r²SCAN molecular dynamics run on initially bare Si(100), with buckled dimers (p(2×2)), then modified (added HBr: 1.7 per nm²), recoil ejection of Br from the surface, kick along the outward normal to the Br atom, which has 1 Br-Si bond to the surface and is outermost, 1.18 nm² cell at 0 K, one trajectory after a recoil of 5.03 eV finished: max. Br restoring force = 2.27 eV/Å, vertical rise Δz of Br at maximum force = 0.75 Å, polar ejection angle θ as the Br clears the surface = 18 degrees, E_kin,∥(Br) on clearing the surface = 0.08 eV, substrate kinetic energy as the bromine atom escapes from the surface = 0.26 eV, max. displacement in the slab as the Br gets clear = 0.53 Å